Computed values

formula & symmetry & theory & lowest zone-center optical phonon frequency (negative if imaginary) [cm^-1] \\
\hline
SrSi$_{2}$ (strontium disilicide) & P6/mmm & PBE & 30.57 \\